DFT results

Compound & Case & Method & Remark & log10 k$_{des}$(200 °C) in s⁻¹ & log10 k$_{des}$(300 °C) in s⁻¹ & log10 k$_{des}$(400 °C) in s⁻¹ \\
\hline
AlBr adsorbate on Mo(111) & - & detailed balance with unit sticking on rev-vdW-DF2 & this method missed its lab check on binding energies; some starts fell apart, so it may be short-lived & -21.9 & -15.3 & -10.7 \\
CO2 adsorbed on Ir(111) & - & detailed balance with unit sticking on optB88-vdW//rev-vdW-DF2 & the same calculation in rev-vdW-DF2 missed its lab check on binding energies & 11.8 & 12.0 & 12.2 \\
HCHO on Si-terminated C54-TiSi$_2$(111) & - & detailed balance with unit sticking on RPBE//rev-vdW-DF2 & the same calculation in rev-vdW-DF2 missed its lab check on binding energies & 9.7 & 11.0 & 11.9 \\
MoOI$_4$ adsorbate on the silicon-terminated (112) face of tetragonal-phase MoSi$_2$ & - & detailed balance with unit sticking on optB88-vdW//rev-vdW-DF2 & the same calculation in rev-vdW-DF2 missed its lab check on binding energies; the surface itself rearranges; some starts fell apart, so it may be short-lived & -24.9 & -17.3 & -12.1 \\
C$_2$H$_2$/Al$_3$Sc(111) with mixed Al/Sc termination & - & detailed balance with unit sticking on rev-vdW-DF2 & this method missed its lab check on binding energies & -7.7 & -3.4 & -0.4 \\
HN(CH$_3$)$_2$ adsorbate on Ru(10-11) & - & detailed balance with unit sticking on RPBE//rev-vdW-DF2 & the same calculation in rev-vdW-DF2 missed its lab check on binding energies & 11.3 & 12.2 & 12.8 \\
HCOOH adsorbate on Cu(111) & - & detailed balance with unit sticking on rev-vdW-DF2 & this method missed its lab check on binding energies & 11.9 & 12.5 & 12.9 \\
Al(CH$_2$CHCH$_2$)(C$_2$H$_5$)$_2$/RhAl(110) with mixed Al/Rh termination & - & detailed balance with unit sticking on rev-vdW-DF2 & this method missed its lab check on binding energies & -4.9 & -0.6 & 2.3 \\
Al[MeC(NiPr)2](C$_2$H$_5$)$_2$ adsorbed on AlNi-terminated NiAl(110) & iPr-amd: N,N'-diisopropylacetamidinate & detailed balance with unit sticking on r²SCAN+rVV10//rev-vdW-DF2 & the same calculation in rev-vdW-DF2 missed its lab check on binding energies & 8.7 & 10.4 & 11.6 \\
AlHCl$_2$ adsorbate on Rh(111) & - & detailed balance with unit sticking on optB88-vdW//rev-vdW-DF2 & the same calculation in rev-vdW-DF2 missed its lab check on binding energies & -12.6 & -7.6 & -4.1 \\
adsorbed CH$_3$NH$_2$ on the silicon-terminated (210) surface of HfSi (indexed with b < c < a) & - & detailed balance with unit sticking on optB88-vdW//rev-vdW-DF2 & the same calculation in rev-vdW-DF2 missed its lab check on binding energies & 1.1 & 3.7 & 5.5 \\
adsorbed Al(N(CH$_3$)$_2$)2F on the Al–Co-terminated (110) surface of CoAl & - & detailed balance with unit sticking on RPBE//rev-vdW-DF2 & the same calculation in rev-vdW-DF2 missed its lab check on binding energies & 9.1 & 10.9 & 12.1 \\
AlH$_2$(N(CH$_3$)$_2$) adsorbed on the W(110) surface & - & detailed balance with unit sticking on RPBE//rev-vdW-DF2 & the same calculation in rev-vdW-DF2 missed its lab check on binding energies & -5.0 & -0.9 & 1.9 \\
adsorbed cyclo[C(CHCH$_3$)CHCHCHCH] on the Al-terminated RuAl(100) surface & - & detailed balance with unit sticking on optB88-vdW//rev-vdW-DF2 & the same calculation in rev-vdW-DF2 missed its lab check on binding energies & -9.6 & -4.7 & -1.3 \\